Calculated properties

compound & space group & system & method & remark & result \\
\hline
BaAu$_{3}$Ga$_{2}$ & P6/mmm & Pt at the Au position, 1 out of 18 & HSE & - & DOS within ~0.4 eV of E$_{F}$ 0.382 states/eV per atom \\
Sr$_{3}$CaFe$_{4}$O$_{12}$ & P4/mmm & Zn at the Fe position, 1 out of 8 & GGA-PBEsol & doubtful & substitution energy E$_{sub}$ 1.4 eV \\
HfTaVC2 & R3m & (11-20) surface, 6.2 Å film & HSE03 & - & DOS within ~0.2 eV of E$_{F}$ 0.388 states/eV per atom \\
Ba$_{6}$Au$_{3}$Cu$_{9}$Zn$_{2}$As$_{10}$ & C2 & small pair separation & PET-MAD-S 1.6 (machine-learned potential) & - & defect pairing energy (negative when pairing is favourable) 0.189 eV \\
SiO2 & P1 & H substituting for O (site 3 of 8), 1 in 32 & r²SCAN & - & net μ$_{spin}$ per cell 1 Bohr magnetons; maximum local spin moment 0.298 Bohr magnetons \\
HfSTe & - & Br at the S position in a sheet, x_Br = 12.5% & r²SCAN & - & DOS within ~0.4 eV of E$_{F}$ 0.270 states/eV per atom \\
Ba$_{3}$FeN$_{3}$ & P6$_{3}$/m & - & HSE12s & - & maximum local spin moment 2.155 Bohr magnetons \\
CaY$_{3}$Zr$_{2}$N$_{6}$ & C2/m & (100) facet, 21.3 Å thick film & HSE & - & theoretical band gap 0.0 eV \\
cubic sodium rhodium fluoride NaRhF6(001) & Fm-3m & 12.5 Å film & r²SCAN & doubtful: the run may have ended in a false, metastable or unconverged electronic or spin state & DOS within ~0.2 eV of E$_{F}$ 0.439 states/eV per atom; electron spin polarization in an energy window around E$_{F}$ -100 % \\
AgIn$_{2}$AsSe$_{2}$ & I$\bar{4}$m2 & (100) facet, 10.7 Å thick film & HSE & - & theoretical band gap 0.2 eV \\
Mg2ZnSi & Amm2 & (010) surface, 7.8 Å film & MS-PBEl & - & vacuum work function 4.0 eV \\
MgRuNiGa & F$\bar{4}$3m & (110) facet, 4.2 Å thick film & HISS & - & theoretical band gap 0.0 eV \\